First-principles data

formula; symmetry; method; result
Ca5V3O13; P63/m, hexagonal; r2SCAN meta-GGA; "V–O nearest-neighbor distance 1.70 Å; Ca–O nearest-neighbor distance 2.32 Å"
titanium(III) oxide; C2/m, monoclinic; r²SCAN+U; Ti–O nearest-neighbor distance 1.88 Å
Hg5Sb2Br5; P-1, triclinic; r²SCAN+rVV10; "Sb–Br nearest-neighbor distance 2.68 Å; Hg–Sb nearest-neighbor distance 2.69 Å; Hg–Br nearest-neighbor distance 2.71 Å; dNN(Hg–Hg) 2.80 Å"
BaCuIrO6; C2, monoclinic; r2SCAN meta-GGA; "Ir–O nearest-neighbor distance 1.79 Å; Cu–O nearest-neighbor distance 1.81 Å; Ba–O nearest-neighbor distance 2.63 Å"